First-principles data

Within PBE+U, Zn2VSeO7 [P21] is found to have a magnetic moment of 0.1 Bohr magnetons per atom.

MnCoV2O6 [#146] was studied in PBE+U, where its magnetic moment equals 1.0 Bohr magnetons per atom.

Within HSE06+D3(BJ)-ATM, La2ScTiO6 [#87] is found to have a magnetic moment of 0.1 Bohr magnetons per atom.

Sc2V [#187] was studied in GGA-PBE, where its magnetic moment equals 0.3 Bohr magnetons per atom.

Within GGA-PBEsol, DyMn2Si2 [#139] is found to have a magnetic moment of 1.6 Bohr magnetons per atom. When it is measured, the saturation moment per atom is 1.31 μB (ThCr2Si2 type, powder, 4.2 K, at 20 kOe, Faraday method).

Within GGA-PBE, RuNbO4 [Cmmm] is found to have a magnetic moment of 0.2 Bohr magnetons per atom.

Within LAK, HfVO4 [#115] is found to have a magnetic moment of 0.2 Bohr magnetons per atom.

Within GGA-PBEsol, rhombohedral FeF3 [#167] (remark: not the ground state) is found to have a magnetic moment of 1.2 Bohr magnetons per atom.

Sc2FeO3S [#187] (spins alternating (0001) planes) was studied in MS2, where its magnetic moment equals 0.0 Bohr magnetons per atom.

Within LDA, Ni2GeO4 [#227] (+1.5% biaxial strain in the (001) plane, other dimensions held) is found to have a magnetic moment of 0.6 Bohr magnetons per atom.

MnSe [R-3m] (-2% biaxial strain in the (11-20) plane) was studied in GGA-PBEsol, where its magnetic moment equals 0.0 Bohr magnetons per atom.

MnTe [#194] (+3.6% biaxial strain in the (0001) plane) was studied in HSE, where its magnetic moment equals 0.0 Bohr magnetons per atom.